DFT results

TiSi2 [No. 70], unsupported Ø 0.81 nm nanowire with [010] axial orientation, made, bulk lattice parameters ordered a < b < c, periodic unit Ti10Si20 with 30 atoms
functional: RPBE on rescaled r²SCAN geometries
remark: not checked against measurements; partly reconstructed from the ideal cut
per-atom excess energy E_exc vs. bulk (0 K): 0.725 eV per atom
energy relative to bulk, normalised to the nominal surface area (T = 0 K): 1.64 J/m^2

a-HfO2 with a surface OH coverage of 6.7 per nm², N,N-dimethylaniline adsorbed, surface cell area 1.19 nm²
functional: transition-state theory on r²SCAN+rVV10
remark: not checked against measurements; one patch of a glass that a learned potential made
Arrhenius activation energy for molecular desorption (250 °C): 1.11 eV
log10 of the frequency factor for molecular desorption in s⁻¹ at 250 °C: 18.7
log10 of the molecular desorption rate constant in s⁻¹ at 150 °C: 5.5
log10 of the molecular desorption rate constant in s⁻¹ at 250 °C: 8.0
log10 of the molecular desorption rate constant in s⁻¹ at 350 °C: 9.7
log10 of the molecular desorption rate constant in s⁻¹ at 450 °C: 10.9

ZnInGaO4 [No. 160], As_In center, ordered approximant, zero net defect charge
functional: DFT-HSE06
on-site force constant of As along the softest direction: 12.8 eV/Å²
intermediate principal value of the onsite force-constant tensor Φii of the arsenic atom: 17.1 eV/Å²
As self-force constant along the stiffest principal axis: 18.2 eV/Å²

Ir(111) with a quarter monolayer of O adsorbed at fcc hollows in a (2×2) pattern, surface O atom (bonded to C of the adsorbate; 1.9 Å above the adsorbate-free surface's top heavy atom) beside reacted CF (split into CO (with O from the slab, on Ir) and F (on Ir)), θ = 0.98 nm⁻²
functional: RPBE ΔSCF on r²SCAN+rVV10 geometries
remark: its lab check passed, but had no case like this; other products may be lower
O 1s XPS peak position on a Fermi-referenced binding-energy scale calibrated with one measured line: 531.98 eV

initially clean asymmetric-dimer Si(100)-p(2×2) with Cl added to a coverage of 1.7 × 10¹⁴ atoms/cm², recoil ejection of SiCl from the surface, SiCl recoiling as a unit along the outward normal, bound to the surface by 3 Si–Si bonds, its Si initially 1.93 Å below the uppermost atom, 1.18 nm² supercell at 0 K
functional: DFT-r2SCAN
remark: this method missed its lab check on differences between elements' cohesive energies
unrelaxed removal energy of neutral SiCl (all atoms fixed): 6.02 eV

β-Si3N4 [No. 176], Ti_Si-V_N, charge -2, spin 1/2, on the N site with 3 Si at a mean 1.74 Å, about Cs symmetry, nucleus: Si with 4 N at 1.68 to 1.75 Å, 3.29 Å from the atom with the most spin
functional: DFT-HSE06
remark: the isotropic part lacks core polarization
isotropic part of the ²⁹Si hyperfine tensor: -26.1 MHz
anisotropic HF interaction constant b for ²⁹Si (defined by A∥ = a + 2b): -1.57 MHz

an isolated pair of neutral Sb atoms, lowest electronic state found, head-on collision, by centre-of-mass energy
functional: scalar-relativistic LDA
remark: not checked against measurements
closest-approach distance at 1000 eV: 0.734 Å
closest-approach distance at 3000 eV: 0.530 Å

Cu(acac)2 adsorbed on Al-terminated θ-CuAl2(001) precovered with 3.8 CH3 per nm², 1.83 nm² cell, acac: acetylacetonate
functional: rev-vdW-DF2
remark: the surface itself rearranges; it may split as it lands; the search may have missed a lower arrangement of the layer
longest copper-oxygen bond length in the adsorbate: 2.15 Å

gas-phase dissociative ionization e⁻ + HMe-amd → CH3NHCNCH3⁺ + CH3 + 2 e⁻, parent molecule: N,N'-dimethylacetamidine
functional: B2GP-PLYP-D3(BJ)//ωB97X-D3(BJ)
remark: this method's mean absolute error is over its lab check's limit
0 K thermochemical limit for the reaction: 9.29 eV

a-SiO2 with a surface OH coverage of 4.1 per nm², HfCl4 adsorbed on a full inhibitor layer of methanesulfonic acid (bound by MeSO3H + OH* → CH3SO3* + H2O; 3.4 per nm²), less one molecule per cell,, surface cell area 1.45 nm²
functional: transition-state theory on HSE06-D3(BJ)//r²SCAN+rVV10
remark: not checked against measurements; one patch of a glass that a learned potential made; the slab has a lower form; with estimated vibrations
Arrhenius activation energy for molecular desorption (250 °C): 1.26 eV
log10 of the molecular desorption rate constant in s⁻¹ at 150 °C: 2.9
log10 of the molecular desorption rate constant in s⁻¹ at 250 °C: 5.8
log10 of the molecular desorption rate constant in s⁻¹ at 350 °C: 7.7

HCl adsorbed on the hydrogen-terminated Si0.5Ge0.5(100) surface with a (2×1) dimer reconstruction and a single H on each dimer atom, associative (non-dissociative) adsorption at 0.82 nm⁻²
functional: rev-vdW-DF2//r²SCAN+rVV10
remark: not checked against measurements; one random arrangement of the alloy
binding energy to the surface (negative if bound): -0.19 eV

indium gallium oxide (amorphous, 3 In per 1 Ga), Ga atom (bonded to 4 O; 2.84 Å from the defect) at an O vacancy holding two H (charge +2; as one H on metal and a hydroxyl; the missing O was bonded to 1 In and 2 Ga; nearest metals In at 1.8 Å, Ga at 1.8 Å, Ga at 2.7 Å, Ga at 2.9 Å and Ga at 3.5 Å)
functional: HSE06 on r²SCAN geometries
remark: such values missed their lab check; a learned potential made the glass
C_Q(⁷¹Ga): 12.1 MHz

HfO2 (polar orthorhombic, Pca2_1) co-doped with La on 3.12% and Gd on 3.12% of cation sites, with charge-compensating vacancies on 1.56% of the O sublattice, σ = 0, one Hf30LaGdO63 SQS supercell, coherent polarization reversal with polar/spacer layer exchange
functional: r²SCAN+rVV10
remark: this method missed its lab check; another path to the same state is lower; real films switch at far lower fields
ideal coercive field from the steepest point of the switching energy profile, forward: 16.9 MV/cm
intrinsic switching field from the maximum slope of the energy path, backward: 14.6 MV/cm

outward diffusion of C at the Co/Si-terminated CoSi(100) surface, 1.3 C atoms/nm², from its most stable site 2.15 to 4.3 Å deep to that up to 2.15 Å deep
functional: r²SCAN+rVV10 on rescaled rev-vdW-DF2 geometries
remark: not checked against measurements; the slab may have a lower magnetic state
overall activation energy (no ZPE): 0.37 eV

clean Mo(110), surface Mo atom (bonded to 10 Mo, and to F of the adsorbate; level with the adsorbate-free surface's top heavy atom; one of 2 alike) beside reacted HF (split into F (on Mo) and H (on Mo)), θ = 0.89 nm⁻²
functional: r²SCAN+rVV10
remark: other products may be lower
minimum Mo–Mo bond length: 2.62 Å
longest Mo-Mo bond distance: 3.15 Å
interatomic distance of the Mo-F bond (substrate to adsorbate): 2.30 Å

amorphous oxide with a metal composition of In:Ga:Zn = 2:1:1, O atom (bonded to 2 In and 1 Ga; 2.78 Å from the defect) at interstitial H (charge -1; as a hydroxyl; nearest metals In at 2.8 Å, In at 2.8 Å, In at 2.9 Å, In at 3.0 Å and In at 3.1 Å)
functional: HSE06 on r²SCAN geometries
remark: such values missed their lab check; a learned potential made the glass; it may ionize in a larger cell; metals trap two of the electrons, and in HSE06 such forms are almost never as stable as charge +1; includes a lasting rearrangement of the glass
electric quadrupole coupling constant C_Q of the O-17 nucleus: 5.79 MHz

the reaction MoH2Cp2(g) + 4 SiH3Cl(g) → MoSi2(s) + CpH(g) + 2 SiCl2(g) + 5/2 C2H2(g) + 13/2 H2(g)
functional: optB88-vdW//rev-vdW-DF2
remark: this method missed its lab check, putting depositions too far uphill
reaction energy (electronic): 6.54 eV
reaction free energy ΔG(T = 200 °C, pi = 1 bar for each gas): 1.52 eV
reaction free energy ΔG(T = 300 °C, pi = 1 bar for each gas): 0.58 eV
reaction free energy ΔG(T = 400 °C, pi = 1 bar for each gas): -0.37 eV

wurtzite AlN with B on an Al site and O on an N site, paired, at the 180° domain wall on (11-20), migration of an armchair inversion boundary held planar, one defect pair per 107 Å² of wall, overall charge +1, nonpolar parent-cell positions (0.333, 0.667, 0) and (-0.333, 0.333, 0)
functional: r²SCAN+rVV10
remark: not checked against measurements; uncorrected for its images' field, which can attract the wall
overall energy barrier for the domain wall to pass the defect, easier direction: 2.633 eV
maximum cumulative energy rise as the domain wall passes the defect, harder direction: 2.854 eV

gas-phase fragmentation of the Co(SiCl3)(CO)⁻ anion to Co(CO)⁻ and neutral SiCl3
functional: ωB97M-V//ωB97X-D3(BJ)
remark: not checked against measurements; spin-contaminated
D(0 K): 4.53 eV

amorphous In-Ga-Zn oxide (In:Ga:Zn = 1:4:1), In atom (neighbours O at 2.07, 2.12, 2.15, 2.16 and 2.26 Å; nearest metal Zn at 3.14 Å; 6.0 Å from the defect) at an O vacancy holding one H (charge 0; as H on metal; the missing O was bonded to 1 In, 2 Ga and 1 Zn; nearest metals Ga at 1.8 Å, Zn at 2.1 Å, In at 2.3 Å, Ga at 2.5 Å and Ga at 3.5 Å)
functional: HSE06 on r²SCAN geometries
remark: not checked against measurements; a learned potential made the glass; it may ionize in a larger cell; this method's Ga and In couplings were 30 to 70% too small in two measured radicals; the isotropic part lacks core polarization; this form is never the stable one in HSE06
isotropic part of the ¹¹⁵In hyperfine tensor: 75.0 MHz
¹¹⁵In HFCC (smallest-magnitude principal component): 75.0 MHz
principal ¹¹⁵In hyperfine coupling constant of intermediate magnitude: 75.0 MHz
principal value of A(¹¹⁵In) with the largest magnitude: 76.0 MHz

cyclo[CCHCH2CH(O)CHCH]_ads → cyclo[CCHCHCH(O)CHCH]_ads + H_ads at the ruthenium (10-15) surface
functional: rev-vdW-DF2
remark: this method missed its lab check
activation energy (Ea) relative to the adsorbed reactant state: 0.47 eV

dissociation C3H7NO3 ⇌ C3H6NO3⁻ + H⁺ in water, ligand, in any protonation state: L-serinate
functional: PBE0-D3(BJ)/SMD//B3LYP-D4 with no outer waters and a literature proton hydration energy
remark: the same calculation in ωB97M-V/SMD missed its lab check; the method's mean absolute error on like measurements is 3.8 log units
pKa (25 °C): 12.1

Pt in place of one Si atom 0.6 Å below the Ni-terminated δ-Ni2Si(100) surface, axes b < a < c
functional: r²SCAN+rVV10 on rescaled rev-vdW-DF2 geometries
remark: the same calculation in rev-vdW-DF2 missed its lab check on pure metals
segregation energy E_seg with respect to the same type of site at a depth of 3.5 Å (negative if this site is favoured): -0.19 eV

pristine NiSi(010) in the Pnma setting with b as the smallest lattice parameter, surface Ni atom (bonded to 5 Si, and to N of the adsorbate; 1.7 Å below the adsorbate-free surface's top heavy atom) beside reacted NO (split into N (on Ni and Si) and O (on Si)), θ = 0.89 nm⁻²
functional: RPBE ΔSCF on r²SCAN+rVV10 geometries
remark: its lab check passed, but had no case like this; the thin slab distorts; the surface is metastable, as it has a lower form; other products may be lower
Ni 2p3/2 BE shift from the substrate signal: -0.47 eV